DFT results

low-density a-InGaZnO<sub>4</sub> model with ρ = 5.53 g·cm⁻³, O atom (bonded to 4 In at 2.11 to 2.56 Å), defect-free, melt-quenched sample 5 | r2SCAN meta-GGA (remark: such values missed their lab check; a learned potential made the glass) | ¹⁷O NMR quadrupolar coupling parameter C_Q: 2.18 MHz | electric field gradient asymmetry parameter: 0.28